Calculated properties

Calculations on monoclinic Cd$_2$PbRb$_2$Se$_4$ (C2/m) (+1% strain applied along the [010] axis) with HSE06 yield a theoretical minimum direct band gap of 2.599 eV.
Calculations on orthorhombic GeIn$_2$SnSr$_3$ (Imm2) with PBEsol yield a D(E) averaged from about 0.2 eV below to about 0.2 eV above E$_F$ of 0.309 states/eV per atom, a shear modulus (VRH average) of 24.70 GPa, an E$_{VRH}$ of 60.91 GPa, a VRH Poisson's ratio of 0.233, an aggregate compressional wave velocity V$_P$ of 3.704 km/s and an aggregate shear-wave velocity V$_S$ of 2.185 km/s.
With optPBE-vdW, we obtain for trigonal HfN$_3$NbZr (P3m1) ((0001) in-plane biaxial strain of -2.25%, no out-of-plane cell relaxation) a D(E) averaged from about 0.2 eV below to about 0.2 eV above E$_F$ of 0.346 states/eV per atom, an E(ε) − E(0) of 24.02 meV per atom and an average in-plane stress (tensile positive) of -15.17 GPa.
Calculations on monoclinic Ba$_2$Mg$_4$SSe$_5$ (C2) with PBEsol yield a bulk modulus K of 50 GPa.
Calculations on orthorhombic NbPSiW (Imm2) with HSE06 yield a V/N of 15 A^3/atom.
Calculations on Sn7Si3 (R3m) with r²SCAN yield a V/N of 30 A^3/atom.
Calculations on BaSn2O3 (C2/c) with PBEsol yield a heat of formation of -1.9 eV/atom.
With PET-OMat-S (machine-learned potential), we obtain for orthorhombic AgCoIrNi (Pmm2) a heat of formation of 0.3 eV/atom.
With PBEsol, we obtain for orthorhombic Ni$_5$Pt (Cmmm) (lattice parameters set to CoNi$_5$ values) a minimum optical phonon frequency ω$_{min}$ at the Γ point (imaginary modes negative) of 166.8 cm^-1.
With r²SCAN, we obtain for trigonal HgMn$_3$Se$_2$Te$_2$ (P3m1) (remark: not the ground state) a ρ of 5.441 g/cc, an average nearest-neighbor distance of 2.640 Å, an a-axis length of 4.389 Å, a c-axis lattice parameter of 14.24 Å and an average nearest-neighbor distance at the 4-coordinate Mn site of 2.664 Å.
Calculations on tetragonal Hf$_2$Mn (I4/mmm) with HSE06 yield a Debye temperature from elastic constants of 307.6 K.
With PBEsol+DMFT, we obtain for tetragonal Mn$_3$Ta$_2$Ti (P4/mmm) a highest long-lived on-site d-electron moment in the paramagnetic (PM) phase of 0.244 Bohr magnetons, an instantaneous d-shell moment (maximum over sites) of 1.842 Bohr magnetons and a QP mass enhancement of 1.323.
Calculations on orthorhombic Sb$_2$Se$_3$ with MACE-MPA-0+D3(BJ) (machine-learned potential) yield a minimum optical phonon frequency ω$_{min}$ at the Γ point (imaginary modes negative) of 17.74 cm^-1.
Calculations on hexagonal Sn$_5$Sr (P6/mmm) with HSE06 yield a minimum optical phonon frequency ω$_{min}$ at the Γ point (imaginary modes negative) of 38.24 cm^-1.
Calculations on cubic Ag$_2$ScY (Fm$\bar{3}$m) with PET-OMat-S (machine-learned potential) (remark: without LO-TO splitting) yield a top zone-centre optical mode of 170 cm^-1.
With r²SCAN, we obtain for tetragonal BeHg$_3$S$_4$ (I$\bar{4}$2m) a minimum optical phonon frequency ω$_{min}$ at the Γ point (imaginary modes negative) of 27.54 cm^-1.
With r²SCAN, we obtain for monoclinic BrFrITl (P2/m) a heat of formation of -1.4 eV/atom.
With SevenNet-l3i5 (machine-learned potential), we obtain for trigonal CoMg$_3$Mn$_6$O$_{16}$ (P3m1) (remark: not the ground state) a V/N of 11 A^3/atom.
Calculations on orthorhombic MnSe (Cmc2$_1$) with PBEsol+DMFT yield a theoretical band gap of 2.5 eV. In the lab, MnSe (NaCl type, Fm-3m) shows a band gap of 2.5 eV.
With LDA, we obtain for hexagonal Ti$_3$Zr (P$\bar{6}$m2) (lattice parameters set to Sc$_3$Zr values) a theoretical band gap of 0.0 eV. In experiments on unstrained Ti0.75Zr0.25 (alloy, α (hcp), P63/mmc), the band gap is 0 eV (a metal, no gap).
With PET-OMat-S (machine-learned potential), we obtain for orthorhombic Al$_4$GeLa$_2$SiZn$_2$ (Amm2) a heat of formation of -0.4 eV/atom.
Calculations on NiO2 (P63mc) (+1.5% biaxial strain in the (0001) plane) with rVV10 (remark: doubtful: it relaxed to a cell whose proportions differ from the given one's by over 8%; without LO-TO splitting) yield a top zone-centre optical mode of 612 cm^-1.
Calculations on tetragonal AgCdY$_2$ (P4/mmm) ((001) plane strained biaxially by +1.2%) with mBEEF yield a D(E) averaged from about 0.2 eV below to about 0.2 eV above E$_F$ of 0.688 states/eV per atom, an average Fermi velocity of 4.167 10⁵ m/s, an E(ε) − E(0) of 1.781 meV per atom and an average in-plane stress (tensile positive) of 1.138 GPa.
With revTPSS, we obtain for hexagonal PtSn a theoretical band gap of 0.0 eV. In the lab, PtSn (P63/mmc) shows a band gap of 0 eV (B8_1, a metal, no gap).